Simulation summary

- a W vacancy near the interface of amorphous HfO2 on monolayer WSe2, 3.2 Å into the monolayer WSe2 from interface 2, at a site bonded to 6 Se: HSE06+D3(BJ) (remark: one site in one model; one charge is only metastable; this method missed its lab check) E(+1/0) − E<sub>v</sub>, 1L-WSe<sub>2</sub> -0.08 eV, (+1/0) transition level below the conduction band minimum of monolayer WSe<sub>2</sub> 1.83 eV, defect level (+1/0) above E<sub>V</sub> of a-HfO<sub>2</sub> 2.21 eV, E<sub>c</sub> − E(+1/0), amorphous HfO<sub>2</sub> 3.34 eV